Computed values

Calculations on an indium dopant on a gallium site (In(Ga)) in rhombohedral gallium phosphide [R-3m] (1-in-26 replacement) with HSE06 yield a calculated width of the largest electronic gap close to E_F of 1.487 eV and a calculated energy separation between the highest filled and lowest empty states of 1.487 eV. Experiment gives GaP (F-43m) a band gap of 2.25 eV (p-type). With revPBE, we obtain for the (11-20) surface of Ga2AsBi [R3m] (4.2 Å film) an E_vac − E_VBM of 4.52 eV. Calculations on an isolated sheet of monoclinic ScSbTe3 [P2/m] (layer count 3) with PBE+D3(BJ) yield a calculated lowest direct bandgap of 0.682 eV. Calculations on a neutral Zn vacancy (site 1 of 2) in CdZn2S3 [P3m1] (24-atom cell, from the pure elements) with r2SCAN yield a defect formation energy of 4.50 eV.